1. Al4HfZrC5 (space group R3m, rhombohedral), +0.75% biaxial strain in the (0001) plane: GGA-PBEsol mean atomic volume 11.9 Å³ per atom
2. ordered Hf0.25Ti0.75Si (space group Pm, monoclinic), +2.4% uniaxial strain along [001]: MACE-MPA-0 (machine-learned potential) elastic strain energy 3.875 meV/atom, uniaxial stress (tension positive) 3.395 GPa